{"formula": "amorphous In-Ga-Zn-O (In:Ga:Zn = 1:3:2)", "case": "O atom (bonded to 2 In and 1 Ga at 1.82 to 2.15 Å), pristine structure from quench run 7", "xc": "r²SCAN", "remark": "such values missed their lab check; a learned potential made the glass", "oxygen-17 quadrupolar coupling C_Q [MHz]": 4.71, "electric field gradient asymmetry parameter": 0.64}
{"formula": "the (22-41)[1-100] symmetric tilt grain boundary in hcp Ru", "xc": "r²SCAN", "minimum Ru-Ru distance [Å]": 2.43}
{"formula": "Si(100)-(2×1) with H-Si-Si-H surface dimers (one H per dimer atom)", "case": "inhibitor layer of butylphosphonic acid (bound by BuPO3H2 + H* → PC4H10O3* + H2), 1.18 nm² surface unit cell", "xc": "ωB97M-V//r2SCAN+rVV10", "remark": "r2SCAN+rVV10 missed its lab check on layers' densities and losses; this layer may not form", "saturation uptake per unit area, until sites run out or further molecules gain over 0.5 eV less than the first [molecules per nm²]": 5.1}
{"formula": "4H-SiC", "sg": "P63mc", "case": "P on Si's site next to a vacancy of Si, 4H polytype, charge -3, on the Si site with 4 C at 1.88 to 1.89 Å and the Si site with 4 C at 1.89 to 1.90 Å, atom: C with 3 Si at 1.77 Å, 2.1 Å from the defect", "xc": "r²SCAN", "ground-state Bader charge of C [e]": -2.65, "change in C Bader charge relative to the perfect crystal [e]": 0.08}